Simulation summary

A Pt substitutional on Ir (PtIr) in Al3Ir (P63/mmc, #194) (25% Pt substitution) was studied in PBEsol, where its density of states within about 0.4 eV of the Fermi level equals 0.218 states/eV per atom. The (0001) surface plane of Pt4Rh (R-3m, #166) (11.2 Å thick film) was studied in PBEsol, where its surface energy equals 1.73 J/m2. The (100) surface plane of CoSiZr (Pnma, #62) (9.6 Å thick film) was studied in vdW-DF-cx (remark: doubtful: it includes the strain energy of another functional's geometry), where its surface energy equals 2.81 J/m2. Within OFR2, the neutral H interstitial (H_i) in Ir9Ta2Zr (P4/mmm, #123) (24-atom simulation cell) is found to have a density of states within about 0.4 eV of the Fermi level of 0.413 states/eV per atom.